First-principles data

amorphous SiO2 slab bearing 4.1 OH per square nanometer of surface, band of the torsion of OH bonded to Si (mixed with the motion of the slab's own bonds; skeletal bend at Si bonded to four O; one mode per cell) at the reacting site before the step O-H* + (O)2Hf(C5H5)(NMe2)* → (O)3Hf(C5H5)* + HNMe2 (earlier: HfCp(NMe2)3 binds at O-H and loses NMe2 as HNMe2, then the grafted group loses NMe2 as HNMe2 to another O-H), simulation cell of 1.5 nm²
functional: rev-vdW-DF2
remark: such values missed their lab check in r2SCAN+rVV10; one small patch, and a learned potential made the glass; less sure, as it couples to atoms that were held
vibrational frequency in the harmonic approximation: 762 1/cm

a-InGaZnO (In:Ga:Zn = 1:4:1), O atom (bonded to 2 Ga and 1 Zn; 3.15 Å from the defect) at an O vacancy with one H 2.5 Å away (charge +1; as H on metal; the missing O was bonded to 3 Ga; the metals nearest to the vacant site are Ga at 1.8 Å, Ga at 2.2 Å, Ga at 2.3 Å, Zn at 2.8 Å and Ga at 3.1 Å)
functional: HSE06 on r2SCAN geometries
remark: such values missed their lab check; a learned potential made the glass
¹⁷O C_Q: 5.31 MHz

h-BN (space group P63/mmc), Al on B's site next to C on B's site, at the measured lattice, charge +1, atom: Al with 4 N at 1.74 to 2.04 Å, part of the defect
functional: r2SCAN ΔSCF
remark: such values missed their lab check, which had only other elements
Al 2p binding energy minus that of aluminum substituting for boron in charge state 0: 1.29 eV
Al 2p initial-state CLS vs. Al_B (q = 0): 1.30 eV
core-hole screening contribution to the Al 2p binding-energy shift with respect to substitutional Al_B with charge 0: -0.01 eV

wurtzite AlN (space group P63mc), Mg on Al's site next to a vacancy of N, charge +1, spin 1/2, about Cs symmetry, nucleus: N with 4 Al at 1.85 to 1.91 Å, 1.85 Å from the atom with the most spin, mean of 2 alike
functional: DD-PBE0 on HSE06 geometries
¹⁴N Fermi contact hyperfine constant: 5.73 MHz
dipolar hyperfine coupling T of ¹⁴N (A∥ = A_iso + 2T): 1.72 MHz
¹⁴N quadrupole coupling constant e²qQ/h: 0.46 MHz
local spin population from Voronoi analysis: 0.032 electrons